Calculated properties

formula	symmetry	system	method	energy of substitution [eV]
delta′-NbN	-	La(Nb) center, 1-in-18 replacement	MACE-MPA-0 (machine-learned potential)	0.83
Ca2Ta2O7	Fd-3m	S substituting for O (next to 2 Ta), 1 in 28	MACE-MPA-0 (machine-learned potential)	4.78
C15 TiCr2	-	Co(Ti) center, 1-in-8 replacement	r2SCAN+rVV10	1.71
Ni2SiO4	Fd-3m	Mn substituting for Ni, 1 in 8	r2SCAN+rVV10	-1.36